{"compound": "orthorhombic LiNd2HO3", "space_group": "Immm", "method": "r2SCAN", "mean electron mass [m_e]": 0.54}
{"compound": "triclinic Na3MgRu2O6", "space_group": "P-1", "method": "r2SCAN", "mean electron mass [m_e]": 7.20}
{"compound": "monoclinic Tl2UPu2S6", "space_group": "C2/m", "method": "r2SCAN+rVV10", "mean electron mass [m_e]": 5.50}
{"compound": "monoclinic GaRhCl6", "space_group": "C2", "method": "r2SCAN+rVV10", "mean electron mass [m_e]": 3.80}
{"compound": "triclinic SrSbS2F", "space_group": "P-1", "method": "r2SCAN+rVV10", "mean electron mass [m_e]": 0.41}
{"compound": "orthorhombic K2HfTiO5", "space_group": "Cmc21", "method": "r2SCAN", "mean electron mass [m_e]": 10.00}
{"compound": "monoclinic Na2PrErSe4", "space_group": "P2/m", "method": "r2SCAN+rVV10", "mean electron mass [m_e]": 0.52}
{"compound": "tetragonal Hg2GeTe4", "space_group": "I-4", "method": "r2SCAN+rVV10", "mean electron mass [m_e]": 0.08}
{"compound": "rhombohedral AgIrTe2", "space_group": "R-3m", "method": "r2SCAN+rVV10", "mean electron mass [m_e]": 0.26}
{"compound": "RbTl2SF", "space_group": "P21/m", "method": "r2SCAN+rVV10", "mean electron mass [m_e]": 0.53}
{"compound": "tetragonal K2HgGeSe4", "space_group": "I-42m", "method": "r2SCAN+rVV10", "mean electron mass [m_e]": 0.45}
{"compound": "tetragonal Fr2CaBr4", "space_group": "I4/mmm", "method": "r2SCAN+rVV10", "mean electron mass [m_e]": 0.35}
{"compound": "rhombohedral TlCrS2", "space_group": "R3m", "method": "r2SCAN", "mean electron mass [m_e]": 0.50}
{"compound": "monoclinic Th(AsO4)Cl", "space_group": "C2/m", "method": "r2SCAN", "mean electron mass [m_e]": 2.50}
{"compound": "monoclinic Cr2Se9", "space_group": "C2/c", "method": "r2SCAN+rVV10", "mean electron mass [m_e]": 3.40}
{"compound": "Ba2Cd(HPO4)2(H2PO4)2", "space_group": "P21/c", "method": "r2SCAN", "mean electron mass [m_e]": 0.60}
{"compound": "triclinic C14H15FN4O4", "space_group": "P-1", "method": "r2SCAN+rVV10", "mean electron mass [m_e]": 10.00}
{"compound": "monoclinic Na4Ca2SnP4", "space_group": "Cc", "method": "r2SCAN+rVV10", "mean electron mass [m_e]": 0.33}
{"compound": "rhombohedral SrReCl6", "space_group": "R-3", "method": "r2SCAN+rVV10", "mean electron mass [m_e]": 5.10}
{"compound": "triclinic Cs2RbIF6", "space_group": "P-1", "method": "r2SCAN", "mean electron mass [m_e]": 2.90}
{"compound": "scheelite-type ErCrO4", "method": "r2SCAN+U", "mean electron mass [m_e]": 2.20}
{"compound": "orthorhombic Ba3In2TeO9", "space_group": "Immm", "method": "r2SCAN", "mean electron mass [m_e]": 0.24}
{"compound": "triclinic C13H9IN2O6", "space_group": "P-1", "method": "r2SCAN+rVV10", "mean electron mass [m_e]": 13.00}
{"compound": "trigonal BaCuTeO6", "space_group": "P312", "method": "r2SCAN", "mean electron mass [m_e]": 5.60}